DFT results

Crystal	Space group	System	Theory	Remark	Substitution energy [eV]
Nb2C	P-3m1	Ag substituting for Nb, 1 in 18	vdW-DF3-opt1	doubtful: it includes the strain energy of another functional's geometry	2.85
MgScPt	No. 157	Au incorporated on the Pt sublattice (next to 6 Mg and 3 Sc), 1-in-18 replacement	MACE-MPA-0 (machine-learned potential)	-	0.84
tetragonal PbTiO3	No. 99	Si incorporated on the Pb sublattice, 1-in-8 replacement	r²SCAN+rVV10	-	0.90
ordered Mg0.25Hg0.75Se0.5Te0.5	No. 25	Ga incorporated on the Hg sublattice (next to 2 Se and 2 Te), 1-in-12 replacement	r²SCAN+D4+SOC	doubtful: it includes the strain energy of another functional's geometry	-0.06
C15 TiCo2	Fd-3m	Pb substituting for Co, 1 in 16	SOGGA11	doubtful: the cell isn't fully relaxed	1.65
SrSn2Te3	No. 12	P incorporated on the Te sublattice (site 1 of 2), 1-in-15 replacement	r²SCAN	-	1.46
Cu5Al4	No. 139	Ni incorporated on the Cu sublattice (next to 4 Al and 8 Cu), 1-in-15 replacement	SevenNet-l3i5 (machine-learned potential)	-	-0.54
breyite (CaSiO3)	No. 2	Cu incorporated on the Ca sublattice (site 3 of 3), 1-in-6 replacement	MACE-MPA-0 (machine-learned potential)	-	6.52
VCo3	No. 221	Al incorporated on the vanadium sublattice, 1-in-8 replacement	optB86b-vdW	doubtful: it includes the strain energy of another functional's geometry	-0.10
juangodoyite Na2CuC2O6	-	Mn incorporated on the Na sublattice, 1-in-8 replacement	r²SCAN	doubtful: it includes the strain energy of another functional's geometry	1.25
SrZn2O3	No. 71	Ga incorporated on the Zn sublattice, 1-in-18 replacement	r²SCAN+D3(BJ)	-	0.43
chalcopyrite CdSiAs2	I-42d	Tl substituting for Cd, 1 in 8	HSE	doubtful: it includes the strain energy of another functional's geometry	1.51
CaPd2GeSi	No. 107	Ga incorporated on the Si sublattice, 1-in-5 replacement	PET-OMAD-S (machine-learned potential)	-	0.30
4H-ZnS	P63mc	Ca substituting for Zn (site 2 of 2), 1 in 16	r²SCAN	-	-1.54
HfCoPtIn	No. 160	Hg incorporated on the In sublattice, 1-in-8 replacement	r²SCAN	-	1.04
Y2Pt3CuGe4	C222	Ir substituting for Pt (4-fold site), 1 in 9	BEEF-vdW	doubtful: it relaxed to a cell whose proportions differ from the given one's by over 8%	0.49
hexagonal Ti5Si3	-	Bi incorporated on the Si sublattice, 1-in-18 replacement	HSE	-	2.23
MgLa2GeO6	R-3	C substituting for Ge, 1 in 4	HSE	doubtful: two programs disagree under PBEsol	4.41
BaRh2GaAs	I4mm	Al substituting for Ga, 1 in 5	GGA-PBEsol	-	0.03
Cd4Hg3Te7	C2	Se substituting for Te (site 5 of 7), 1 in 14	HSE	-	-0.25
zircon-type LuVO4	-	W incorporated on the Lu sublattice, 1-in-6 replacement	vdW-DF	doubtful: it includes the strain energy of another functional's geometry	7.65
TiPt3Te8	P-3m1	Sb substituting for Pt (site 1 of 2), 1 in 12	PET-OMAD-S (machine-learned potential)	doubtful: it includes the strain energy of another functional's geometry	1.30
HfNi2Si2	No. 139	K incorporated on the Hf sublattice, 1-in-5 replacement	GGA-PBEsol	-	4.08
Au2Zn2In	I4/mmm	Sn substituting for In, 1 in 5	PET-OMAD-S (machine-learned potential)	-	0.02